We ran RPBE on r2SCAN geometries on the recoil ejection of HfCl2 from the surface of (-111) surface of monoclinic HfO₂, originally clean, then Cl-substituted (O replaced by 2 Cl, 0.8 per nm²) (kick along the outward normal to the group HfCl2 as a whole with ligands that it shared with its neighbours, which has 5 Hf-O and 3 Cl-Hf bonds to the surface and whose Hf lies 1.77 Å below the highest atom, 1.31 nm² cell at 0 K) (remark: not checked against measurements) and found that its unrelaxed removal energy of neutral HfCl₂ (all atoms fixed) is 16.59 eV.

When the recoil ejection of NH2 from the surface of initially bare TiN(100), then modified (added H: 5.6 per nm²) (kick along the outward normal to the group NH2 as a whole, which has 2 N-Ti bonds to the surface and whose N lies 0.71 Å below the highest atom, 0.71 nm² cell at 0 K) is calculated with r²SCAN (remark: not checked against measurements), the unrelaxed removal energy of neutral NH₂ (all atoms fixed) is 4.04 eV.